Computed values

compound; space group; case; theory; remark; result
Ir7Pt; Fmm2; ε_[001] = +1.5%, uniaxial; r2SCAN; -; atomic volume 14.6 A^3/atom
Zr3SnN; Cmcm; -; HSE06; -; atomic volume 18.1 A^3/atom
C3H5N9; P-1; -; r2SCAN; -; computed Eg 3.59 eV
Sr2MoCdO6; Fm-3m; in the unit cell of Sr2UCdO6; r2SCAN+D3(BJ); -; CBM effective mass 1.98 m0
Sb2TeO6; Cmce; -; revM11; -; computed Eg 7.17 eV
MgSc2Fe; P4/mmm; -; HSE06; -; atomic volume 19.2 A^3/atom
KRb2Ag3BiSb; R3m; -; optB88-vdW; -; lowest optical phonon frequency at Γ (imaginary shown as negative) 46.49 cm^-1
Ag4Cd2SnGeS8; Pm; -; r2SCAN; -; "min. Ag–1NN distance 2.511 Å; d_max from Ag to its first coordination shell 2.576 Å"
Cd2GeSe4; I-42m; -; PBEsol+D3(BJ); doubtful: it includes the strain energy of another functional's geometry; energy relative to the Aem2 phase -25.71 meV per atom
C10H4Cl2N4S4; P21/c; -; rVV10; -; formation energy from the elements 0.04 eV/atom
SrLa2HfO6; R-3; -; LAK; -; formation energy from the elements -3.70 eV/atom
SrPbHgO2Cl2; Cm; -; MACE-MPA-0 (machine-learned potential); -; lowest optical phonon frequency at Γ (imaginary shown as negative) 50.92 cm^-1
Mo3ReS6Te2; Cm; at 4 gigapascals; mBEEF; -; D(E) averaged from about 0.4 eV below to about 0.4 eV above EF 0.239 states/eV per atom
Hf3Si5C8; P3m1; -; MGGAC; -; CBM effective mass 1.06 m0
ZrPdSi; P6_3mc; -; r2SCAN; -; atomic volume 17.1 A^3/atom
Ta5Rh; Cmmm; -; PBEsol; -; B0 227 GPa
Al2Si2O7; Fd-3m; in the unit cell of Sc2Si2O7; HSEsol; -; computed Eg 4.35 eV
In7PAs4Sb2; R3m; +1.5% biaxial strain in the (10-10) plane; PBEsol; -; atomic volume 30.1 A^3/atom
Co2Pd8Ga; C2/m; -; PBEsol; -; magnetic moment per atom 0.51 μB per atom
CaZrSiGeO7; P1; -2.4% biaxial strain in the (001) plane; r2SCAN; -; computed Eg 5.27 eV
MoZrSe3Te; Pm; -; rev-vdW-DF2; -; formation energy from the elements -0.73 eV/atom
Y3ScS4; Pm-3m; -; PBEsol; -; "mass per unit volume 4.662 g/cm³; ⟨dNN⟩ 2.696 Å; lattice parameter a 5.391 Å; mean Y-site bond distance (CN = 6) 2.696 Å"
BaCuTeO6; P-31c; -; PBEsol; -; atomic volume 14.6 A^3/atom
Mg2GeTe4; I-42m; -; r2SCAN; -; B0 24 GPa